* Ga2AlAsSb2 (space group P3m1): DFT-PBEsol cell volume per atom 27 Å^3/atom
* orthorhombic titanium tantalum silicide (TiTaSi4) (space group Amm2, no. 38), (010)-oriented surface, film thickness 3.5 Å: DFT-PBEsol surface energy σ 2.3 J/m^2
* 8H-ZnS (space group P63mc), Cl substituting for S (site 2 of 4), 1 in 24: MACE-MPA-0 (machine-learned potential) ΔE_sub 0.1 eV
* Hf2TiMoC4 (space group C2/m), (010) surface, 4.7 Å film: DFT-PBEsol average nearest-neighbor distance 2.126 Å, separation of the film's two opposite outermost atomic planes 3.241 Å, shortest interatomic distance 2.054 Å
* GeO, 2D sheet: DFT (LDA) (remark: doubtful) directionally averaged hole effective mass (harmonic mean) 2.922 m₀
* rhombohedral GeCr2SiTe6 (space group R3, no. 146), neutral vacant Cr site (VCr) (site 1 of 2), 30-atom host supercell: rVV10 average nearest-neighbor outward relaxation at the defect site 0.098 Å, greatest distance moved by any host atom 0.156 Å
* Mg3ZnCd2Te6 (space group Cm): DFT-PBEsol directionally averaged hole effective mass (harmonic mean) 0.255 m₀, Voigt–Reuss–Hill shear modulus 13.90 GPa, isotropic Young's modulus in the Voigt–Reuss–Hill (VRH) scheme 37.39 GPa, maximum zone-centre phonon frequency ω_max of the modelled cell 256.6 cm-1, formation energy referenced to the R3m phases of MgCdTe2 and MgZnTe2 -2.253 meV per atom, νH 0.345
* hexagonal tungsten molybdenum carbide (WMo2C3) (space group P-6m2, no. 187), (11-20)-oriented surface, film thickness 4.3 Å: DFT (LDA) electronic density of states near the Fermi level (within about 0.2 eV) 0.707 states/eV per atom
* rhombohedral indium gallium aluminum antimonide (InGa2Al2Sb5) (space group R3m, no. 160), (11-20)-oriented surface, film thickness 6.6 Å: DFT-PBEsol (remark: doubtful) E_vac − EF 4.7 eV
* orthorhombic Fe-Co-Ni compound Fe2CoNi(100) surface (space group Pmma, no. 51), film thickness 5.3 Å: DFT-PBEsol electronic density of states near the Fermi level (within about 0.2 eV) 1.182 states/eV per atom, spin polarization near the Fermi level -65.18 %, highest spin moment of any atom 2.892 μB
* trigonal HgCd2S2Te(11-20) surface (space group P3m1, no. 156), film thickness 8.6 Å: DFT-PBEsol E_vac − E_CBM 4.3 eV
* GaS (space group P-6m2): revPBE calculated Eg 1.7 eV [experiment: GaS (P63/mmc): band gap 2.53 eV]